Relaxed structures from a DFT study of an N vacancy near the interface of pseudomorphic Al0.5Ga0.5N on GaN(0001)

They can include metastable forms and reference structures, such as a clean host or a free molecule. Learned potentials proposed many of the starting structures, and made any amorphous part.

A periodic cell (Al40Ga120N159, charge +3), relaxed in r2SCAN:
319
Lattice="12.7344 0 0 0 11.0283 0 0 0 25.6158" pbc="T T T"
N 3.18 1.832 0.679
N 6.37 1.836 0.725
N 9.547 1.838 0.672
N 12.732 1.838 0.725
N 1.584 4.598 0.678
N 4.774 4.596 0.715
N 7.952 4.591 0.667
N 11.146 4.596 0.713
N 6.361 7.348 0.667
N 12.732 7.35 0.666
N 3.183 7.357 0.725
N 9.55 7.352 0.716
N 1.593 10.114 0.714
N 4.772 10.111 0.667
N 7.96 10.109 0.717
N 11.138 10.108 0.672
Ga 3.172 3.671 1.34
Ga 1.558 0.909 1.393
Ga 4.805 0.901 1.382
Ga 7.976 0.914 1.365
Ga 11.123 0.908 1.353
Ga 6.401 3.657 1.388
Ga 9.543 3.666 1.355
Ga 12.706 3.656 1.393
Ga 7.957 6.431 1.351
Ga 11.14 6.44 1.364
Ga 1.585 6.469 1.383
Ga 4.777 6.472 1.389
Ga 3.189 9.204 1.369
Ga 6.37 9.188 1.353
Ga 9.554 9.191 1.36
Ga 12.716 9.191 1.355
N 1.591 0.92 3.313
N 4.772 0.918 3.305
N 7.959 0.92 3.303
N 11.139 0.918 3.296
N -0.001 3.676 3.312
N 3.179 3.675 3.271
N 6.365 3.677 3.309
N 9.547 3.676 3.295
N 1.588 6.433 3.305
N 4.774 6.433 3.309
N 7.954 6.431 3.293
N 11.143 6.434 3.301
N 3.184 9.192 3.304
N 6.362 9.188 3.294
N 9.55 9.191 3.301
N 12.732 9.189 3.295
Ga 9.547 7.353 3.948
Ga 7.959 10.108 3.95
Ga 3.183 1.84 3.957
Ga 6.371 1.834 3.961
Ga 9.55 1.838 3.955
Ga 12.724 1.834 3.962
Ga 1.591 4.595 3.957
Ga 4.771 4.593 3.954
Ga 7.962 4.599 3.957
Ga 11.135 4.599 3.956
Ga 3.181 7.356 3.962
Ga 6.372 7.354 3.957
Ga 12.726 7.355 3.96
Ga 1.588 10.103 3.958
Ga 4.776 10.104 3.961
Ga 11.139 10.109 3.953
N 3.182 1.841 5.894
N 6.365 1.838 5.898
N 9.549 1.838 5.896
N 12.732 1.838 5.899
N 1.592 4.594 5.894
N 4.771 4.593 5.892
N 7.957 4.595 5.897
N 11.14 4.595 5.896
N 3.182 7.352 5.899
N 6.365 7.352 5.897
N 9.548 7.351 5.892
N 12.733 7.352 5.898
N 1.59 10.109 5.898
N 4.773 10.109 5.899
N 7.956 10.108 5.893
N 11.141 10.109 5.896
Ga 1.59 0.919 6.545
Ga 4.773 0.919 6.544
Ga 7.958 0.917 6.543
Ga 11.139 0.918 6.544
Ga 3.182 3.676 6.547
Ga 6.365 3.676 6.544
Ga 9.549 3.675 6.543
Ga 12.732 3.676 6.544
Ga 1.589 6.433 6.544
Ga 4.774 6.432 6.544
Ga 7.958 6.433 6.542
Ga 11.139 6.433 6.543
Ga 3.181 9.191 6.547
Ga 6.367 9.19 6.543
Ga 9.548 9.189 6.54
Ga 12.731 9.191 6.544
N 1.59 0.919 8.492
N 4.772 0.919 8.489
N 7.956 0.919 8.491
N 11.141 0.919 8.489
N 3.181 3.676 8.491
N 6.363 3.676 8.491
N 9.549 3.676 8.489
N 12.733 3.676 8.491
N 1.59 6.432 8.489
N 4.772 6.431 8.491
N 7.956 6.433 8.488
N 11.14 6.433 8.491
N 3.181 9.189 8.494
N 6.364 9.19 8.489
N 9.548 9.19 8.488
N 12.733 9.19 8.489
Ga 3.183 1.839 9.13
Ga 6.364 1.837 9.13
Ga 9.55 1.838 9.126
Ga 12.731 1.837 9.13
Ga 1.591 4.595 9.13
Ga 4.772 4.594 9.132
Ga 7.958 4.596 9.126
Ga 11.139 4.594 9.129
Ga -0.001 7.352 9.127
Ga 3.18 7.35 9.131
Ga 6.366 7.352 9.127
Ga 9.547 7.352 9.127
Ga 1.588 10.109 9.13
Ga 4.775 10.11 9.127
Ga 7.956 10.108 9.127
Ga 11.141 10.109 9.125
N 3.184 1.84 11.083
N 6.362 1.837 11.086
N 9.551 1.839 11.077
N 12.731 1.837 11.086
N 1.593 4.595 11.083
N 4.77 4.593 11.088
N 7.958 4.595 11.079
N 11.139 4.593 11.084
N 3.179 7.349 11.087
N 0.001 7.353 11.079
N 6.366 7.352 11.079
N 9.546 7.351 11.082
N 1.587 10.109 11.085
N 4.775 10.111 11.08
N 7.954 10.107 11.082
N 11.143 10.11 11.077
Ga 1.591 0.92 11.71
Ga 4.771 0.918 11.72
Ga 7.959 0.919 11.705
Ga 11.138 0.917 11.716
Ga -0.001 3.677 11.71
Ga 3.179 3.675 11.723
Ga 6.366 3.677 11.709
Ga 9.547 3.674 11.715
Ga 1.587 6.431 11.72
Ga 4.775 6.433 11.71
Ga 7.955 6.432 11.716
Ga 11.141 6.434 11.705
Ga 3.183 9.191 11.706
Ga 6.364 9.189 11.716
Ga 9.55 9.191 11.705
Ga 12.73 9.189 11.716
N 1.624 0.938 13.67
N 4.741 0.902 13.693
N 7.989 0.937 13.661
N 11.11 0.901 13.684
N 0.032 3.696 13.669
N 3.151 3.658 13.699
N 6.395 3.696 13.669
N 9.518 3.658 13.684
N 1.559 6.413 13.693
N 4.805 6.449 13.67
N 7.927 6.416 13.684
N 11.172 6.452 13.661
N 3.213 9.208 13.662
N 6.335 9.172 13.685
N 9.581 9.209 13.661
N 12.701 9.172 13.685
Al 3.183 1.838 14.265
Ga 6.37 1.837 14.264
Al 9.55 1.838 14.255
Ga 12.731 1.837 14.266
Al 1.591 4.595 14.265
Ga 4.775 4.595 14.272
Al 7.96 4.597 14.255
Ga 11.139 4.598 14.265
Ga 3.183 7.355 14.265
Al 6.369 7.354 14.255
Ga 9.55 7.354 14.266
Al 12.73 7.354 14.255
Ga 1.59 10.107 14.265
Al 4.775 10.107 14.255
Ga 7.96 10.11 14.265
Al 11.14 10.11 14.255
N 3.15 1.823 16.183
N 9.517 1.82 16.158
N 0.025 1.854 16.234
N 6.399 1.853 16.234
N 1.562 4.575 16.183
N 7.928 4.578 16.157
N 11.169 4.614 16.232
N 6.336 7.334 16.157
N 12.697 7.335 16.158
N 3.211 7.373 16.235
N 9.579 7.37 16.233
N 1.619 10.124 16.234
N 4.742 10.087 16.159
N 7.988 10.127 16.233
N 11.107 10.091 16.158
N 4.801 4.611 16.26
Al 1.583 0.915 16.777
Ga 4.779 0.906 16.777
Al 7.966 0.919 16.782
Ga 11.13 0.913 16.784
Ga 3.175 3.672 16.789
Al 6.383 3.673 16.773
Ga 9.543 3.671 16.784
Al 12.725 3.674 16.777
Ga 1.58 6.444 16.776
Al 4.78 6.449 16.774
Ga 7.954 6.43 16.785
Al 11.142 6.436 16.782
Al 3.185 9.196 16.782
Ga 6.364 9.187 16.784
Al 9.553 9.192 16.782
Ga 12.721 9.188 16.784
N 1.613 0.929 18.684
N 7.995 0.94 18.687
N 0.019 3.692 18.683
N 6.419 3.689 18.683
N 4.813 6.473 18.684
N 11.174 6.454 18.688
N 3.217 9.211 18.69
N 9.585 9.211 18.686
N 4.755 0.889 18.754
N 11.108 0.902 18.757
N 9.519 3.656 18.758
N 1.553 6.432 18.754
N 7.928 6.414 18.758
N 6.34 9.173 18.758
N 12.696 9.175 18.758
N 3.152 3.659 18.855
Ga 4.844 4.635 19.241
Al 3.179 1.773 19.262
Ga 6.383 1.833 19.306
Al 9.547 1.835 19.311
Ga 12.73 1.837 19.307
Al 1.532 4.625 19.261
Al 7.969 4.597 19.309
Ga 11.136 4.604 19.307
Ga 3.186 7.365 19.306
Al 6.377 7.36 19.31
Ga 9.556 7.361 19.31
Al 12.716 7.36 19.308
Ga 1.591 10.102 19.308
Al 4.778 10.095 19.309
Ga 7.971 10.115 19.308
Al 11.132 10.11 19.31
N 3.152 1.79 21.207
N 9.515 1.817 21.213
N 1.534 4.593 21.206
N 7.923 4.574 21.214
N 6.333 7.33 21.214
N 12.694 7.335 21.214
N 4.74 10.084 21.215
N 11.103 10.094 21.212
N 0.034 1.859 21.288
N 6.396 1.855 21.288
Ga 3.185 3.678 21.283
N 4.823 4.623 21.284
N 11.174 4.614 21.285
N 3.212 7.368 21.29
N 9.58 7.371 21.286
N 1.623 10.127 21.288
N 7.992 10.13 21.282
Al 1.58 0.914 21.834
Ga 4.787 0.899 21.826
Al 7.969 0.918 21.845
Ga 11.128 0.913 21.843
Al 6.387 3.669 21.83
Ga 9.544 3.665 21.826
Al 12.723 3.671 21.833
Ga 7.957 6.429 21.838
Al 11.139 6.437 21.841
Ga 1.575 6.455 21.826
Al 4.781 6.454 21.83
Al 3.186 9.195 21.842
Ga 6.372 9.187 21.829
Al 9.553 9.194 21.845
Ga 12.713 9.194 21.826
N 1.611 0.93 23.742
N 7.993 0.944 23.748
N 0.021 3.688 23.741
N 6.423 3.683 23.741
N 4.814 6.482 23.742
N 11.176 6.452 23.748
N 9.587 9.214 23.746
N 4.766 0.868 23.802
N 11.11 0.906 23.811
N 9.517 3.642 23.797
N 7.926 6.405 23.811
N 1.54 6.456 23.803
N 3.22 9.21 23.752
N 6.356 9.172 23.797
N 12.678 9.187 23.797
Ga 6.393 1.822 24.408
Al 9.548 1.829 24.395
Ga 12.718 1.831 24.406
Al 8.011 4.596 24.393
Ga 11.08 4.606 24.387
Ga 3.183 7.369 24.41
Al 6.413 7.394 24.394
Ga 9.552 7.368 24.388
Al 12.681 7.406 24.392
Al 4.81 10.049 24.392
Ga 1.562 10.051 24.388
Ga 7.98 10.12 24.387
Al 11.123 10.121 24.394
Al 3.181 1.387 24.535
Al 1.198 4.821 24.535
Ga 5.136 4.804 24.509

A periodic cell (Al40Ga120N159, charge +3), relaxed in HSE06:
319
Lattice="12.7344 0 0 0 11.0283 0 0 0 25.6158" pbc="T T T"
N 3.18 1.831 0.678
N 6.37 1.837 0.723
N 9.548 1.838 0.671
N 12.733 1.839 0.724
N 1.584 4.598 0.677
N 4.775 4.597 0.712
N 7.952 4.591 0.665
N 11.147 4.596 0.71
N 6.361 7.347 0.665
N 12.733 7.349 0.665
N 3.184 7.357 0.724
N 9.551 7.351 0.714
N 1.593 10.114 0.711
N 4.771 10.111 0.665
N 7.96 10.109 0.715
N 11.139 10.108 0.671
Ga 11.124 0.909 1.349
Ga 3.173 3.671 1.336
Ga 7.958 6.431 1.346
Ga 6.371 9.188 1.349
Ga 1.559 0.908 1.392
Ga 4.806 0.901 1.38
Ga 7.976 0.914 1.363
Ga 6.4 3.657 1.387
Ga 9.544 3.666 1.351
Ga 12.706 3.656 1.392
Ga 11.14 6.439 1.361
Ga 1.586 6.47 1.381
Ga 4.777 6.471 1.388
Ga 3.189 9.203 1.367
Ga 9.554 9.191 1.357
Ga 12.717 9.191 1.351
N 1.591 0.92 3.312
N 4.773 0.917 3.304
N 7.959 0.92 3.302
N 11.139 0.918 3.294
N 0 3.676 3.312
N 3.18 3.675 3.269
N 6.366 3.676 3.309
N 9.547 3.676 3.293
N 1.589 6.433 3.304
N 4.774 6.433 3.309
N 7.954 6.431 3.29
N 11.144 6.434 3.299
N 3.184 9.192 3.302
N 6.362 9.188 3.292
N 9.551 9.191 3.299
N 12.732 9.189 3.293
Ga 9.548 7.353 3.946
Ga 7.959 10.108 3.948
Ga 3.183 1.839 3.956
Ga 6.372 1.834 3.96
Ga 9.55 1.838 3.953
Ga 12.725 1.834 3.961
Ga 1.592 4.595 3.956
Ga 4.772 4.593 3.953
Ga 7.963 4.599 3.956
Ga 11.135 4.599 3.955
Ga 3.182 7.356 3.961
Ga 6.373 7.354 3.956
Ga 12.727 7.355 3.958
Ga 1.589 10.103 3.957
Ga 4.776 10.104 3.96
Ga 11.139 10.109 3.951
N 3.183 1.841 5.894
N 6.365 1.838 5.898
N 9.55 1.838 5.896
N 12.733 1.838 5.899
N 1.593 4.594 5.894
N 4.771 4.594 5.892
N 7.957 4.595 5.896
N 11.141 4.595 5.896
N -0.001 7.352 5.898
N 3.182 7.352 5.899
N 6.366 7.352 5.896
N 9.549 7.351 5.892
N 1.591 10.109 5.898
N 4.774 10.109 5.899
N 7.957 10.108 5.893
N 11.142 10.109 5.895
Ga 1.59 0.919 6.544
Ga 4.774 0.919 6.544
Ga 7.959 0.917 6.542
Ga 11.14 0.918 6.543
Ga 3.182 3.676 6.547
Ga 6.365 3.676 6.543
Ga 9.549 3.675 6.543
Ga 12.732 3.676 6.544
Ga 1.59 6.433 6.544
Ga 4.774 6.432 6.544
Ga 7.959 6.434 6.542
Ga 11.139 6.433 6.543
Ga 3.182 9.191 6.547
Ga 6.367 9.19 6.543
Ga 9.549 9.189 6.539
Ga 12.732 9.191 6.544
N 1.591 0.919 8.493
N 4.773 0.92 8.491
N 7.957 0.919 8.492
N 11.142 0.919 8.49
N -0.001 3.676 8.493
N 3.182 3.676 8.492
N 6.364 3.676 8.492
N 9.549 3.676 8.49
N 1.591 6.432 8.491
N 4.773 6.431 8.493
N 7.957 6.433 8.489
N 11.141 6.433 8.492
N -0.001 9.19 8.49
N 3.182 9.189 8.495
N 6.365 9.19 8.49
N 9.549 9.19 8.489
Ga 3.183 1.839 9.131
Ga 6.364 1.837 9.13
Ga 9.55 1.838 9.126
Ga 12.732 1.837 9.131
Ga 1.591 4.595 9.13
Ga 4.773 4.594 9.133
Ga 7.958 4.596 9.127
Ga 11.14 4.594 9.13
Ga 0 7.352 9.127
Ga 3.181 7.35 9.132
Ga 6.367 7.352 9.127
Ga 9.548 7.352 9.128
Ga 1.589 10.109 9.131
Ga 4.776 10.11 9.128
Ga 7.957 10.108 9.128
Ga 11.142 10.109 9.126
N 3.184 1.84 11.085
N 6.362 1.837 11.088
N 9.552 1.839 11.079
N 12.732 1.837 11.089
N 1.594 4.596 11.085
N 4.771 4.593 11.091
N 7.959 4.596 11.081
N 11.14 4.593 11.086
N 3.18 7.349 11.089
N 0.002 7.353 11.081
N 6.367 7.353 11.081
N 9.547 7.351 11.084
N 1.588 10.109 11.088
N 4.776 10.112 11.082
N 7.955 10.107 11.084
N 11.143 10.11 11.079
Ga 1.593 0.92 11.712
Ga 4.771 0.918 11.722
Ga 7.96 0.919 11.706
Ga 11.139 0.917 11.717
Ga 0.001 3.678 11.711
Ga 3.18 3.675 11.725
Ga 6.367 3.677 11.711
Ga 9.547 3.674 11.717
Ga 1.588 6.431 11.722
Ga 4.776 6.433 11.711
Ga 7.956 6.432 11.717
Ga 11.142 6.434 11.707
Ga 3.184 9.191 11.707
Ga 6.364 9.189 11.717
Ga 9.551 9.191 11.706
Ga 12.73 9.189 11.717
N 1.624 0.938 13.673
N 4.742 0.903 13.696
N 7.989 0.937 13.664
N 11.111 0.902 13.687
N 0.032 3.695 13.673
N 3.153 3.659 13.703
N 6.395 3.695 13.672
N 9.52 3.659 13.687
N 1.56 6.414 13.696
N 4.805 6.448 13.673
N 7.929 6.416 13.687
N 11.171 6.451 13.664
N 3.213 9.208 13.665
N 6.337 9.173 13.688
N 9.58 9.208 13.663
N 12.703 9.173 13.688
Al 3.182 1.838 14.268
Ga 6.372 1.837 14.268
Al 9.549 1.838 14.257
Ga 12.733 1.838 14.269
Al 1.59 4.594 14.267
Ga 4.777 4.596 14.277
Al 7.96 4.596 14.256
Ga 11.141 4.598 14.268
Ga 3.185 7.356 14.268
Al 6.369 7.353 14.257
Ga 9.552 7.355 14.269
Al 12.729 7.353 14.257
Ga 1.592 10.108 14.269
Al 4.774 10.106 14.257
Ga 7.962 10.11 14.269
Al 11.14 10.109 14.257
N 3.152 1.824 16.188
N 9.519 1.82 16.161
N 0.025 1.853 16.237
N 6.399 1.853 16.236
N 1.563 4.575 16.188
N 7.929 4.578 16.16
N 11.169 4.614 16.235
N 6.338 7.335 16.16
N 12.698 7.335 16.161
N 3.211 7.372 16.238
N 9.579 7.37 16.236
N 1.619 10.124 16.237
N 4.744 10.088 16.162
N 7.988 10.126 16.236
N 11.109 10.091 16.161
N 4.801 4.61 16.265
Al 1.585 0.915 16.778
Ga 4.779 0.906 16.778
Al 7.968 0.919 16.783
Ga 11.13 0.912 16.786
Ga 3.175 3.672 16.791
Al 6.385 3.673 16.774
Ga 9.543 3.67 16.785
Al 12.726 3.674 16.778
Ga 1.579 6.444 16.777
Ga 7.954 6.43 16.785
Al 11.143 6.437 16.784
Al 4.782 6.45 16.774
Al 3.187 9.196 16.784
Ga 6.364 9.186 16.785
Al 9.555 9.193 16.784
Ga 12.721 9.187 16.785
N 1.612 0.927 18.685
N 7.995 0.939 18.689
N 0.018 3.691 18.684
N 6.42 3.688 18.684
N 4.813 6.474 18.685
N 11.174 6.453 18.69
N 3.217 9.211 18.692
N 9.585 9.21 18.688
N 4.757 0.888 18.754
N 11.11 0.902 18.758
N 9.521 3.656 18.759
N 1.554 6.433 18.754
N 7.929 6.414 18.759
N 6.342 9.174 18.759
N 12.697 9.175 18.759
N 3.154 3.659 18.863
Ga 4.851 4.638 19.241
Al 3.179 1.768 19.26
Ga 6.385 1.834 19.306
Al 9.547 1.834 19.31
Ga 12.731 1.838 19.308
Al 1.528 4.627 19.26
Al 7.969 4.596 19.309
Ga 11.137 4.604 19.307
Ga 3.188 7.365 19.305
Al 6.377 7.36 19.309
Ga 9.558 7.361 19.31
Al 12.715 7.36 19.308
Ga 1.592 10.102 19.308
Al 4.778 10.094 19.309
Ga 7.973 10.116 19.308
Al 11.132 10.11 19.31
N 3.153 1.79 21.206
N 9.516 1.817 21.214
N 1.535 4.593 21.205
N 7.924 4.575 21.214
N 6.335 7.33 21.214
N 12.695 7.335 21.214
N 4.742 10.084 21.216
N 11.104 10.094 21.212
N 0.034 1.858 21.289
N 6.395 1.855 21.288
Ga 3.184 3.677 21.258
N 4.822 4.623 21.281
N 11.174 4.614 21.285
N 3.212 7.367 21.29
N 9.58 7.371 21.286
N 1.622 10.126 21.288
N 7.992 10.13 21.282
Al 1.583 0.914 21.832
Ga 4.785 0.899 21.825
Al 7.97 0.918 21.844
Ga 11.127 0.912 21.841
Al 6.387 3.67 21.827
Ga 9.543 3.664 21.824
Al 12.725 3.672 21.832
Ga 7.956 6.429 21.836
Al 11.14 6.438 21.839
Ga 1.575 6.452 21.824
Al 4.783 6.454 21.828
Al 3.188 9.196 21.841
Ga 6.372 9.186 21.826
Al 9.555 9.195 21.843
Ga 12.712 9.192 21.824
N 1.612 0.928 23.743
N 7.993 0.944 23.748
N 0.02 3.689 23.742
N 6.423 3.683 23.741
N 11.176 6.449 23.748
N 4.815 6.483 23.742
N 9.586 9.213 23.746
N 4.767 0.866 23.801
N 11.111 0.907 23.809
N 9.517 3.641 23.795
N 7.925 6.404 23.81
N 1.539 6.457 23.802
N 3.22 9.21 23.752
N 6.359 9.173 23.796
N 12.677 9.187 23.795
Ga 6.393 1.822 24.406
Al 9.548 1.828 24.393
Ga 12.721 1.832 24.404
Al 8.013 4.594 24.39
Ga 11.078 4.604 24.383
Ga 3.184 7.369 24.407
Al 6.413 7.396 24.39
Ga 9.553 7.368 24.386
Al 12.679 7.408 24.39
Ga 1.56 10.05 24.384
Al 4.812 10.046 24.39
Ga 7.982 10.121 24.385
Al 11.122 10.121 24.392
Al 3.183 1.367 24.541
Al 1.182 4.832 24.541
Ga 5.152 4.813 24.513

A periodic cell (Al40Ga120N159, charge +2, net moment 1 μB), relaxed in HSE06:
319
Lattice="12.7344 0 0 0 11.0283 0 0 0 25.6158" pbc="T T T"
N -0.001 1.839 0.722
N 3.18 1.834 0.673
N 6.368 1.837 0.72
N 9.547 1.838 0.674
N 1.585 4.596 0.673
N 4.77 4.593 0.709
N 7.952 4.592 0.671
N 11.143 4.596 0.716
N 6.36 7.348 0.671
N 3.182 7.355 0.721
N 9.549 7.352 0.717
N 12.73 7.351 0.671
N 1.592 10.111 0.717
N 4.771 10.108 0.672
N 7.959 10.109 0.717
N 11.138 10.108 0.674
Ga 11.127 0.911 1.343
Ga 3.174 3.672 1.335
Ga 9.542 3.669 1.344
Ga 7.954 6.43 1.342
Ga 6.367 9.186 1.343
Ga 12.719 9.19 1.345
Ga 1.572 0.912 1.373
Ga 4.792 0.904 1.36
Ga 7.97 0.916 1.356
Ga 6.387 3.666 1.366
Ga 12.715 3.666 1.373
Ga 11.14 6.438 1.356
Ga 1.583 6.456 1.361
Ga 4.777 6.456 1.367
Ga 3.187 9.199 1.36
Ga 9.553 9.191 1.353
N 1.591 0.92 3.305
N 4.771 0.917 3.296
N 7.958 0.92 3.3
N 11.139 0.918 3.293
N -0.001 3.677 3.304
N 3.178 3.674 3.275
N 6.364 3.677 3.3
N 9.546 3.675 3.292
N 1.587 6.431 3.297
N 4.773 6.432 3.301
N 7.954 6.431 3.291
N 11.142 6.434 3.3
N 3.183 9.191 3.301
N 6.362 9.188 3.292
N 9.55 9.191 3.3
N 12.731 9.189 3.293
Ga 3.182 1.838 3.947
Ga 6.368 1.836 3.946
Ga 9.549 1.838 3.945
Ga 12.727 1.835 3.948
Ga 1.59 4.595 3.947
Ga 4.771 4.593 3.943
Ga 7.959 4.597 3.946
Ga 11.135 4.597 3.945
Ga 3.181 7.353 3.947
Ga 6.369 7.352 3.946
Ga 9.547 7.353 3.94
Ga 12.728 7.354 3.948
Ga 1.588 10.105 3.946
Ga 4.775 10.106 3.949
Ga 7.957 10.107 3.941
Ga 11.139 10.109 3.945
N 3.182 1.839 5.891
N 6.364 1.838 5.892
N 9.549 1.838 5.893
N 12.732 1.838 5.893
N 1.591 4.594 5.891
N 4.771 4.594 5.889
N 7.956 4.595 5.892
N 11.14 4.595 5.892
N 3.181 7.352 5.893
N 6.364 7.351 5.892
N 9.548 7.351 5.89
N 12.732 7.352 5.894
N 1.59 10.109 5.893
N 4.773 10.109 5.894
N 7.956 10.108 5.891
N 11.141 10.109 5.893
Ga 1.589 0.918 6.536
Ga 4.773 0.919 6.535
Ga 7.957 0.918 6.534
Ga 11.139 0.918 6.535
Ga 3.181 3.676 6.537
Ga 6.364 3.676 6.535
Ga 9.548 3.675 6.535
Ga 12.731 3.676 6.535
Ga 1.589 6.433 6.536
Ga 4.773 6.432 6.535
Ga 7.957 6.433 6.534
Ga 11.139 6.433 6.535
Ga 3.181 9.19 6.537
Ga 6.366 9.19 6.535
Ga 9.548 9.189 6.533
Ga 12.732 9.19 6.536
N 1.59 0.919 8.488
N 4.773 0.919 8.486
N 7.956 0.919 8.488
N 11.141 0.919 8.486
N 3.181 3.676 8.487
N 6.364 3.676 8.488
N 9.548 3.676 8.486
N 12.732 3.676 8.488
N 1.59 6.432 8.486
N 4.772 6.432 8.488
N 7.957 6.433 8.485
N 11.14 6.433 8.488
N 3.181 9.189 8.489
N 6.365 9.19 8.486
N 9.548 9.19 8.487
N 12.733 9.19 8.486
Ga 3.182 1.838 9.124
Ga 6.364 1.837 9.125
Ga 9.55 1.838 9.121
Ga 12.731 1.837 9.125
Ga 1.591 4.595 9.124
Ga 4.772 4.594 9.126
Ga 7.958 4.595 9.122
Ga 11.139 4.594 9.125
Ga -0.001 7.352 9.122
Ga 3.18 7.351 9.126
Ga 6.366 7.352 9.122
Ga 9.547 7.351 9.124
Ga 1.588 10.108 9.126
Ga 4.774 10.11 9.122
Ga 7.956 10.108 9.124
Ga 11.141 10.109 9.121
N 3.184 1.84 11.079
N 6.362 1.837 11.084
N 9.551 1.839 11.076
N 12.731 1.837 11.084
N 1.593 4.596 11.079
N 4.771 4.593 11.085
N 7.959 4.596 11.077
N 11.139 4.593 11.083
N 0.001 7.353 11.078
N 3.179 7.35 11.084
N 6.367 7.353 11.077
N 9.546 7.351 11.082
N 1.588 10.108 11.084
N 4.776 10.111 11.078
N 7.955 10.108 11.082
N 11.143 10.11 11.076
Ga 1.592 0.92 11.708
Ga 4.771 0.918 11.719
Ga 7.959 0.92 11.706
Ga 11.138 0.917 11.716
Ga 0 3.677 11.708
Ga 3.179 3.675 11.72
Ga 6.367 3.677 11.708
Ga 9.547 3.674 11.716
Ga 1.587 6.431 11.719
Ga 4.775 6.434 11.708
Ga 7.955 6.432 11.716
Ga 11.142 6.434 11.706
Ga 3.183 9.191 11.707
Ga 6.363 9.189 11.716
Ga 9.551 9.191 11.705
Ga 12.73 9.189 11.717
N 1.622 0.938 13.667
N 4.743 0.902 13.691
N 7.988 0.937 13.663
N 11.111 0.902 13.687
N 0.03 3.695 13.667
N 3.152 3.659 13.694
N 6.396 3.694 13.667
N 9.52 3.659 13.686
N 1.56 6.415 13.691
N 4.805 6.45 13.667
N 7.928 6.416 13.686
N 11.172 6.451 13.663
N 3.213 9.208 13.664
N 6.336 9.173 13.686
N 9.58 9.208 13.662
N 12.703 9.173 13.687
Ga 0 1.839 14.273
Al 3.181 1.838 14.265
Ga 6.37 1.839 14.272
Al 9.549 1.838 14.26
Al 1.589 4.595 14.265
Ga 4.777 4.596 14.276
Al 7.958 4.596 14.26
Ga 11.143 4.598 14.272
Ga 3.184 7.355 14.272
Al 6.367 7.352 14.26
Ga 9.552 7.354 14.272
Al 12.731 7.352 14.26
Ga 1.592 10.11 14.273
Al 4.774 10.108 14.26
Ga 7.961 10.111 14.272
Al 11.14 10.109 14.26
N 3.151 1.821 16.174
N 9.518 1.82 16.162
N 0.027 1.855 16.239
N 6.397 1.854 16.238
N 1.56 4.577 16.174
N 4.803 4.612 16.25
N 7.928 4.577 16.162
N 11.17 4.613 16.238
N 6.336 7.335 16.162
N 12.7 7.335 16.163
N 3.211 7.371 16.239
N 9.579 7.37 16.236
N 1.619 10.126 16.238
N 4.743 10.09 16.163
N 7.988 10.126 16.236
N 11.109 10.091 16.162
Al 1.591 0.919 16.788
Ga 4.772 0.911 16.788
Al 7.966 0.921 16.789
Ga 11.131 0.913 16.792
Ga 3.174 3.672 16.794
Al 6.378 3.677 16.784
Ga 9.542 3.671 16.792
Al 12.733 3.678 16.788
Ga 1.58 6.435 16.788
Al 4.781 6.443 16.784
Ga 7.952 6.429 16.792
Al 11.145 6.437 16.79
Al 3.187 9.195 16.789
Ga 6.361 9.186 16.792
Al 9.555 9.193 16.789
Ga 12.723 9.187 16.792
N 1.622 0.936 18.694
N 7.994 0.939 18.691
N 0.029 3.695 18.694
N 6.409 3.693 18.691
N 4.811 6.462 18.692
N 11.175 6.454 18.692
N 3.217 9.211 18.694
N 9.585 9.211 18.691
N 4.748 0.897 18.763
N 11.111 0.902 18.761
N 3.153 3.659 18.8
N 9.52 3.658 18.761
N 1.558 6.422 18.763
N 7.928 6.415 18.761
N 6.338 9.173 18.761
N 12.701 9.174 18.762
Ga 0.002 1.841 19.316
Al 3.18 1.81 19.289
Ga 6.382 1.838 19.313
Al 9.546 1.835 19.318
Al 1.564 4.607 19.289
Ga 4.811 4.616 19.274
Al 7.962 4.596 19.316
Ga 11.143 4.604 19.316
Ga 3.19 7.363 19.313
Al 6.37 7.355 19.316
Ga 9.558 7.36 19.317
Al 12.721 7.355 19.316
Ga 1.596 10.108 19.316
Al 4.774 10.1 19.316
Ga 7.97 10.114 19.316
Al 11.134 10.108 19.317
N 3.153 1.809 21.225
N 9.517 1.819 21.218
N 1.55 4.585 21.225
N 7.924 4.575 21.218
N 6.333 7.331 21.218
N 12.697 7.334 21.218
N 4.741 10.087 21.219
N 11.106 10.092 21.217
N 0.032 1.858 21.292
N 6.398 1.855 21.289
N 4.817 4.62 21.29
N 11.175 4.614 21.289
N 3.213 7.371 21.291
N 9.58 7.371 21.288
N 1.623 10.129 21.291
N 7.99 10.128 21.287
Ga 3.186 3.679 21.559
Al 1.583 0.916 21.844
Ga 4.787 0.901 21.837
Ga 11.128 0.912 21.849
Al 6.388 3.67 21.84
Ga 9.542 3.668 21.84
Al 12.726 3.673 21.844
Ga 7.954 6.429 21.846
Al 11.142 6.438 21.849
Ga 1.577 6.453 21.837
Al 4.782 6.454 21.84
Al 3.188 9.197 21.849
Ga 6.367 9.185 21.842
Ga 12.716 9.191 21.84
Al 7.97 0.919 21.85
Al 9.555 9.194 21.851
N 1.619 0.936 23.748
N 0.027 3.692 23.748
N 6.411 3.686 23.745
N 4.808 6.468 23.745
N 4.761 0.878 23.806
N 7.994 0.941 23.751
N 11.111 0.905 23.813
N 9.515 3.65 23.806
N 1.546 6.443 23.806
N 7.924 6.409 23.812
N 11.175 6.453 23.752
N 3.218 9.21 23.753
N 6.344 9.168 23.806
N 9.585 9.213 23.75
N 12.688 9.181 23.806
Ga 6.389 1.828 24.398
Al 9.547 1.832 24.395
Ga 12.725 1.835 24.399
Al 7.983 4.597 24.395
Ga 11.105 4.607 24.388
Ga 4.963 4.703 24.439
Ga 3.186 7.367 24.399
Al 6.39 7.37 24.395
Ga 9.552 7.364 24.386
Al 12.696 7.384 24.395
Ga 1.578 10.075 24.389
Al 4.793 10.068 24.395
Ga 7.973 10.114 24.386
Al 11.128 10.115 24.394
Al 3.188 1.567 24.472
Al 1.356 4.736 24.472
